DFT results

Formula, System, Method, Remark, Quadrupole coupling C_Q of ⁶⁷Zn [MHz]
amorphous InGaZnO4 with a low mass density of 5.24 g cm⁻³, "Zn atom (bonded to 4 O; to 5 O without the defect; 2.42 Å from the defect) at an O vacancy holding two H (charge 0; as two H on metals; the missing O was bonded to 2 In and 2 Zn; nearest metals Zn at 2.1 Å, In at 2.2 Å, Zn at 2.6 Å, In at 3.2 Å and Ga at 3.4 Å)", HSE06 on r²SCAN geometries, such values missed their lab check; a learned potential made the glass; includes a lasting rearrangement of the glass, 34.5